First-principles data

DFT (r2SCAN) predicts that CaLaMg14 in #187 has a mean Bader basin volume (Ca) of 16.6 Å³, a mean Bader basin volume (La) of 45.2 Å³ and a mean Bader basin volume (Mg) of 24.4 Å³. r2SCAN+rVV10 predicts that C15H18O5S2 in #9 has a mean Bader basin volume (C) of 8.5 Å³, a mean Bader basin volume (H) of 6.5 Å³, a mean Bader basin volume (O) of 18.5 Å³ and a mean Bader basin volume (S) of 6.9 Å³. DFT (r2SCAN) predicts that Ir19P12Y5 in #189 has a mean Bader basin volume (Y) of 13.5 Å³, a mean Bader basin volume (Ir) of 17.3 Å³ and a mean Bader basin volume (P) of 12.6 Å³. DFT (r2SCAN) gives Hf3Rh2Pd in Cmmm a mean Bader basin volume (Hf) of 13.6 Å³, a mean Bader basin volume (Rh) of 21.6 Å³ and a mean Bader basin volume (Pd) of 21.0 Å³. DFT (r2SCAN) gives Ru5Si2ZnZr2 in #127 a mean Bader basin volume (Zr) of 13.1 Å³, a mean Bader basin volume (Ru) of 18.4 Å³, a mean Bader basin volume (Zn) of 12.2 Å³ and a mean Bader basin volume (Si) of 9.6 Å³. DFT (r2SCAN) gives H9Li5Pt2 in #140 a mean Bader basin volume (Li) of 3.7 Å³, a mean Bader basin volume (Pt) of 25.9 Å³ and a mean Bader basin volume (H) of 8.4 Å³. r2SCAN+rVV10 gives C13H12N4O9S in #2 a mean Bader basin volume (C) of 9.4 Å³, a mean Bader basin volume (H) of 4.0 Å³, a mean Bader basin volume (O) of 16.5 Å³, a mean Bader basin volume (N) of 10.9 Å³ and a mean Bader basin volume (S) of 5.5 Å³. DFT (r2SCAN) gives F6Fr2GaLi in #164 a mean Bader basin volume (Fr) of 38.5 Å³, a mean Bader basin volume (Li) of 2.9 Å³, a mean Bader basin volume (Ga) of 6.4 Å³ and a mean Bader basin volume (F) of 15.4 Å³. DFT (r2SCAN) gives Mg2Y in #227 a mean Bader basin volume (Y) of 23.6 Å³ and a mean Bader basin volume (Mg) of 22.5 Å³. DFT (r2SCAN) predicts that Cu3Hf2Ni in #99 has a mean Bader basin volume (Hf) of 13.7 Å³, a mean Bader basin volume (Ni) of 15.2 Å³ and a mean Bader basin volume (Cu) of 15.0 Å³. r2SCAN+rVV10 gives FrLiMgPo2 in #119 a mean Bader basin volume (Fr) of 45.0 Å³, a mean Bader basin volume (Li) of 4.1 Å³, a mean Bader basin volume (Mg) of 8.1 Å³ and a mean Bader basin volume (Po) of 61.6 Å³. DFT (r2SCAN) predicts that Pd5CuIn2 in Pbam has a mean Bader basin volume (Pd) of 16.8 Å³, a mean Bader basin volume (Cu) of 12.1 Å³ and a mean Bader basin volume (In) of 14.6 Å³. DFT (r2SCAN) gives AgGa2S4 in #111 a mean Bader basin volume (Ag) of 21.6 Å³, a mean Bader basin volume (Ga) of 12.3 Å³ and a mean Bader basin volume (S) of 27.2 Å³. DFT (r2SCAN) gives V2Ni2Pd in P4/mbm a mean Bader basin volume (V) of 9.8 Å³, a mean Bader basin volume (Ni) of 12.9 Å³ and a mean Bader basin volume (Pd) of 17.3 Å³. DFT (r2SCAN) gives Au6HfZn6 in #191 a mean Bader basin volume (Hf) of 14.4 Å³, a mean Bader basin volume (Au) of 21.1 Å³ and a mean Bader basin volume (Zn) of 11.4 Å³. r2SCAN+U gives CaCuFeLaO6 in #7 a mean Bader basin volume (Ca) of 11.5 Å³, a mean Bader basin volume (La) of 16.9 Å³, a mean Bader basin volume (Cu) of 7.7 Å³, a mean Bader basin volume (Fe) of 6.5 Å³ and a mean Bader basin volume (O) of 11.7 Å³. DFT (r2SCAN) predicts that Mn2Ni3Si in #194 has a mean Bader basin volume (Mn) of 11.3 Å³, a mean Bader basin volume (Ni) of 12.3 Å³ and a mean Bader basin volume (Si) of 12.1 Å³. DFT (r2SCAN) predicts that AuBa2Sn2Zn in #187 has a mean Bader basin volume (Ba) of 29.8 Å³, a mean Bader basin volume (Au) of 32.7 Å³, a mean Bader basin volume (Zn) of 25.0 Å³ and a mean Bader basin volume (Sn) of 37.6 Å³. DFT (r2SCAN) gives RuTa3V2 in #123 a mean Bader basin volume (Ta) of 16.9 Å³, a mean Bader basin volume (V) of 12.2 Å³ and a mean Bader basin volume (Ru) of 18.6 Å³. DFT (r2SCAN) predicts that Y6As5Se in C2/m has a mean Bader basin volume (Y) of 15.6 Å³, a mean Bader basin volume (As) of 33.7 Å³ and a mean Bader basin volume (Se) of 32.4 Å³. r2SCAN+rVV10 predicts that GaSe2Te in #6 has a mean Bader basin volume (Ga) of 15.7 Å³, a mean Bader basin volume (Te) of 31.8 Å³ and a mean Bader basin volume (Se) of 34.1 Å³. DFT (r2SCAN) predicts that Ge2La6S14Zn in #143 has a mean Bader basin volume (La) of 20.7 Å³, a mean Bader basin volume (Zn) of 11.7 Å³, a mean Bader basin volume (Ge) of 12.1 Å³ and a mean Bader basin volume (S) of 27.4 Å³. DFT (r2SCAN) predicts that Hf3Ni2CuZn3 in P-62m has a mean Bader basin volume (Hf) of 14.0 Å³, a mean Bader basin volume (Ni) of 17.1 Å³, a mean Bader basin volume (Cu) of 14.9 Å³ and a mean Bader basin volume (Zn) of 15.2 Å³. DFT (r2SCAN) predicts that ordered Sr0.5Ca0.5Ga2 in #71 has a mean Bader basin volume (Sr) of 20.1 Å³, a mean Bader basin volume (Ca) of 15.9 Å³ and a mean Bader basin volume (Ga) of 27.5 Å³. DFT (r2SCAN) predicts that ZrCuGaGe in P4/nmm has a mean Bader basin volume (Zr) of 14.5 Å³, a mean Bader basin volume (Cu) of 13.1 Å³, a mean Bader basin volume (Ga) of 19.2 Å³ and a mean Bader basin volume (Ge) of 19.3 Å³. DFT (r2SCAN) gives CaNa4Se6Si2 in #5 a mean Bader basin volume (Na) of 10.0 Å³, a mean Bader basin volume (Ca) of 14.1 Å³, a mean Bader basin volume (Si) of 10.8 Å³ and a mean Bader basin volume (Se) of 41.1 Å³. r2SCAN+rVV10 gives LaSbO3 in P21/m a mean Bader basin volume (La) of 18.7 Å³, a mean Bader basin volume (Sb) of 18.0 Å³ and a mean Bader basin volume (O) of 13.8 Å³. DFT (r2SCAN) predicts that GeHfO5Sr in #15 has a mean Bader basin volume (Sr) of 17.0 Å³, a mean Bader basin volume (Hf) of 9.9 Å³, a mean Bader basin volume (Ge) of 8.0 Å³ and a mean Bader basin volume (O) of 15.4 Å³. DFT (r2SCAN) gives CrFeGaRu in #44 a mean Bader basin volume (Cr) of 10.8 Å³, a mean Bader basin volume (Fe) of 11.7 Å³, a mean Bader basin volume (Ru) of 17.6 Å³ and a mean Bader basin volume (Ga) of 13.3 Å³. r2SCAN+rVV10 gives C19H10AuClF4NPS in #2 a mean Bader basin volume (N) of 15.5 Å³, a mean Bader basin volume (H) of 6.3 Å³, a mean Bader basin volume (Au) of 32.0 Å³, a mean Bader basin volume (C) of 10.6 Å³, a mean Bader basin volume (P) of 9.3 Å³ and a mean Bader basin volume (S) of 24.8 Å³. r2SCAN+U+rVV10 gives Br2Cl2Cs2Cu in #64 a mean Bader basin volume (Cs) of 37.4 Å³, a mean Bader basin volume (Cu) of 12.0 Å³, a mean Bader basin volume (Br) of 40.6 Å³ and a mean Bader basin volume (Cl) of 27.6 Å³. DFT (r2SCAN) gives RuAsTe in P21 a mean Bader basin volume (Ru) of 16.6 Å³, a mean Bader basin volume (As) of 19.4 Å³ and a mean Bader basin volume (Te) of 23.8 Å³.